Computed values

DFT (r2SCAN) run on orthorhombic BaSrPdAg [Amm2] finished: volume = 31 Å³/atom
DFT (r2SCAN) run on monoclinic K3Pr2HoO6 [C2/m] finished: volume = 17 Å³/atom
DFT (r2SCAN) run on monoclinic NaPu4O12 [C2/m] finished: volume = 16 Å³/atom
DFT (r2SCAN) run on CaTaGe [P4/nmm] finished: volume = 22 Å³/atom